amorphous In-Ga-Zn oxide (In:Ga:Zn = 2:1:2), In atom (bonded to 5 O; 2.58 Å from the defect) at an O vacancy (charge +2; the missing O was bonded to 1 In, 1 Ga and 2 Zn; nearest metals Ga at 2.1 Å, Zn at 2.4 Å, In at 2.6 Å, Zn at 2.8 Å and In at 3.1 Å)
functional: HSE06 on r2SCAN geometries
remark: such values missed their lab check, which had only other elements; a learned potential made the glass; includes a lasting rearrangement of the glass
¹¹⁵In quadrupolar coupling constant C_Q: 192 MHz

nitrogen substituting for oxygen together with added hydrogen near the amorphous HfO<sub>2</sub>/amorphous InGaZn<sub>4</sub>O<sub>7</sub> interface, 0.5 Å into the a-InGaZn<sub>4</sub>O<sub>7</sub> from interface 1
functional: DFT (r2SCAN)
remark: one site in one model; the defect moves or rebonds away from this site; the passivant doesn't stay bonded at the defect; includes a wider rearrangement of the stack; its depth differs with its charge; not checked against measurements
E<sub>b</sub> (positive if bound) vs. interstitial H 5.8 Å into amorphous InGaZn<sub>4</sub>O<sub>7</sub>, E<sub>F</sub> at mid-gap of amorphous InGaZn<sub>4</sub>O<sub>7</sub>: 0.10 eV

ditantalum nitride in P-31m, vacancy-mediated In diffusion, Ta-substitutional, in a pair with V_Ta, rich limits at Δμ<sub>i</sub> = 0 or zero vacancy formation energy, whichever is reached first, without other compounds
functional: PBEsol on r2SCAN geometries
remark: the same calculation in r2SCAN missed its lab check; diffusion in real samples may be far faster
E<sub>a</sub> for diffusion, equilibrium c<sub>v</sub>, Ta-rich: 6.30 eV
E<sub>a</sub> for diffusion, equilibrium c<sub>v</sub>, N-rich: 4.72 eV

PtSi(011) slab with one Nb atom substituted at the Pt site 1.0 Å below its Si-terminated surface, lattice constants ordered b < a < c
functional: rev-vdW-DF2
remark: this method missed its lab check on pure metals
ΔE<sub>sub</sub> (Nb from Nb(s), Pt to Pt(s)): 1.18 eV
E<sub>segr</sub> from a like site at 4.0 Å depth to this site (negative if exothermic): 0.38 eV

bare Mo(110), band of the antisymmetric deformation of CH3 bonded to N (the lower in wavenumber of 2 such; 2 modes per cell) at the reacting site before the step NMe2* → MeN=CH2* + H* (earlier: NMe2 is adsorbed alone), 1.1 nm² cell
functional: DFT (PBEsol)
remark: such values missed their lab check in r2SCAN+rVV10
intensity-weighted harmonic frequency ΣI_iω_i/ΣI_i: 1299 1/cm

gaseous Co(CO)(NO)(NMe3), name: carbonyl(nitrosyl)(trimethylamine)cobalt
functional: G0W0@ωB97X-D3(BJ)//ωB97X-D3(BJ)
remark: not checked against measurements; spin-contaminated
binding energy of the occupied level numbered 1 from the HOMO, degenerate sets counted once: 7.1 eV
binding energy of the occupied level numbered 2 from the HOMO, degenerate sets counted once: 7.3 eV
binding energy of the occupied level numbered 3 from the HOMO, degenerate sets counted once: 7.4 eV
binding energy of the occupied level numbered 4 from the HOMO, degenerate sets counted once: 7.4 eV
binding energy of the occupied level numbered 5 from the HOMO, degenerate sets counted once: 7.7 eV
binding energy of the occupied level numbered 6 from the HOMO, degenerate sets counted once: 8.3 eV

the reaction SiH3CH3* → CH3* + SiH3* on Si-terminated Mo3Si(110) precovered with 17.7 F per nm², 1.35 nm² cell
functional: r2SCAN+rVV10//rev-vdW-DF2
remark: the same calculation in rev-vdW-DF2 missed its lab check on clean surfaces' barriers; the surface itself rearranges; the layer rearranges into a higher form than its reference, and a lower one may exist; only an estimate, as no saddle converged
reaction barrier measured from the adsorbed reactant: 4.72 eV
transition-state energy relative to the separately adsorbed products: 1.58 eV
E<sub>TS</sub> − E(gas-phase reactant): 4.46 eV

single Ni atom adsorbed on Ir(100)
functional: transition-state theory on r2SCAN+rVV10
remark: this method missed its lab check on barriers; functionals disagree on its spin; the prefactor is assumed, and may be tenfold off
atomic exchange rate per path, adatom with surface atom, at 25 °C: 5.8e-11 s⁻¹
atomic exchange rate per path, adatom with surface atom, at 100 °C: 2.2e-06 s⁻¹
atomic exchange rate per path, adatom with surface atom, at 250 °C: 0.37 s⁻¹
atomic exchange rate per path, adatom with surface atom, at 400 °C: 300 s⁻¹

Pb grain-boundary diffusion in fcc Rh along the Σ5 (310)[001] symmetric tilt boundary
functional: DFT (PBEsol)
remark: the same calculation in r2SCAN missed its lab check
substitutional lead energy relative to the most stable lead state there: 0.00 eV
E(Pb_Rh + V_Rh pair) − E(most stable Pb state there): 0.67 eV
ΔE of the Pb interstitial or interstitialcy vs. the most stable Pb configuration there: 1.03 eV

reconstruction of clean monoclinic HfO<sub>2</sub>(001) in which 2 Cl were then put in place of O at 2.8 per nm², recoil ejection of HfCl2 from the surface, HfCl<sub>2</sub> kicked as a unit along the outward surface normal, shared ligands included, bound by 3 Hf-O and 2 Cl-Hf bonds, Hf 2.27 Å below the topmost atom, 1.06 nm² supercell, T = 0 K
functional: PBEsol on r2SCAN geometries
remark: not checked against measurements
energy required to fully detach neutral HfCl<sub>2</sub> without re-optimisation of either fragment: 15.08 eV

SiHCl<sub>3</sub>* → SiHCl<sub>2</sub>* + Cl* step on Ni/Si-terminated NiSi(111) carrying 1.9 preadsorbed acetylacetonate (acac) ligands per nm², 1.54 nm² cell, acac: acetylacetonate
functional: optB88-vdW//rev-vdW-DF2
remark: not checked against measurements
Δ<sub>r</sub>E for separately adsorbed species: -1.15 eV

indium zinc oxide (amorphous, 1 In per 1 Zn), Zn atom (bonded to 4 O; 3.44 Å from the defect) at an O vacancy holding one H (charge -1; as H on metal; the missing O was bonded to 3 In; nearest metals In at 2.1 Å, In at 2.2 Å, In at 2.3 Å, Zn at 3.1 Å and Zn at 3.2 Å)
functional: DFT (r2SCAN)
remark: not checked against measurements; a learned potential made the glass; it may ionize in a larger cell; metals trap two of the electrons, and in HSE06 such forms are almost never as stable as charge +1; without the cell's charged background, about 0.2 eV higher per unit of positive charge; with the core hole its sign may differ
initial-state chemical shift of the Zn 1s binding energy from its mean in the defect-free film: -0.07 eV
initial-state Zn 1s core-level binding energy shift relative to the same atom in the defect-free structure: -0.12 eV